hybrid DFT (HSE06) run on CePdP (#194) finished: electronic density of states near the Fermi level (within about 0.2 eV) = 0.173 states/eV per atom, spin polarization near E_F = 44.38 %, maximum local spin moment = 0.992 μ_B
hybrid DFT (HSE06) run on ScTi3 (001) (#59), d_slab = 10.4 Å finished: electronic density of states near the Fermi level (within about 0.2 eV) = 0.962 states/eV per atom